We ran HSE06 on a (0 1 0)-oriented HfSr₂Te₄ surface (Pbam, orthorhombic) (slab thickness = 13.1 Å) and found that its mean nearest-neighbour (NN) spacing is 2.980 Å, its extent of the slab's atomic coordinates along the surface normal is 12.13 Å and its shortest interatomic distance is 2.810 Å.
We ran HSE06 on a Cr-for-P substitution (Cr_P) in CuPN₂ (I4̄2d, tetragonal) (1 in every 8 substituted) (remark: doubtful) and found that its maximum local spin moment is 1.488 μB.
When Bi substituting for Ta in a sheet of TaTe2 (1 in 12) is calculated with mBEEF, the work function is 5.30 eV.
When a Sb-for-S substitution (Sb_S) (site 2 of 2) in ScCsS₂ (R3m, rhombohedral) (1 in every 14 substituted) is calculated with v2-sregTM, the total spin magnetic moment of the cell is 0.995 μB and the maximum local spin moment is 0.259 μB.
We ran rev-vdW-DF2 on a (110)-oriented slab of Mn₂VNb (around 10 angstroms thick, outermost manganese swapped out for rhenium) and found that its work function is 5.23 eV.
We ran MACE-MPA-0 (machine-learned potential) on the neutral Se vacancy (V_Se) (site 3 of 3) in Sn₃WS₄Se₄ (Cm, monoclinic) (pure-element reservoirs, 24-atom supercell) and found that its formation energy E_f is 1.23 eV.
We ran HISS on a (0 1 0)-oriented CdMg₂S₂Se surface (Cmc2₁, orthorhombic) (slab thickness = 7.1 Å) and found that its ionization potential (IP) is 7.21 eV.
When neutral antisite Al on the Sb sublattice (Al_Sb) (site 1 of 2) in Al₂PSb (R3m, rhombohedral) (72-site supercell) is calculated with ωB97X (remark: doubtful), the theoretical maximum gap around the Fermi energy is 4.481 eV, the theoretical energy gap between occupied and unoccupied states is 4.481 eV and the total spin magnetic moment of the cell is 2 μB.
When an Au-for-Cu substitution (Au_Cu) (next to 7 La and 2 Ru) in Cu₃RuLa₄ (Pmm2, orthorhombic) (1 in every 12 substituted) is calculated with PBEsol, the substitutional energy is -1.22 eV.
We ran AM05 on a neutral Au-on-Cu antisite in ZrAuCu4 (F-43m) (24-atom cell, from the pure elements) (remark: doubtful: it includes the strain energy of another functional's geometry) and found that its formation energy E_f is 0.08 eV.
We ran HSE06 on a (0 1 0)-oriented CdAuCs₂O surface (P2₁/m, monoclinic) (slab thickness = 9.7 Å) and found that its theoretical band-gap energy is 0.75 eV.
When the neutral N vacancy (Vac_N) (next to 5 Ti and 1 V) in VTi₆ZrN₄ (Amm2, orthorhombic) (24-site supercell) is calculated with TASK, the average DOS within approximately ±0.4 eV of the Fermi level is 0.560 states/eV per atom.